HSE06 (partly with r2SCAN force constants) + T-matrix and Boltzmann transport gives As_Zn in B4 zinc(II) oxide (charge +1, no free-carrier scattering, 1e20 defects/cm³) (remark: the same calculation in r2SCAN missed its lab check on dopants that give free carriers; the defect's scattering is probably a little low; the longest shear waves are probably too slow) a mean phonon-defect scattering rate τ⁻¹ at 0.5 THz from the force-constant perturbation V_K alone of 0.25 ns⁻¹ and a mean phonon-defect scattering rate τ⁻¹ at 1 THz from the force-constant perturbation V_K alone of 3.5 ns⁻¹.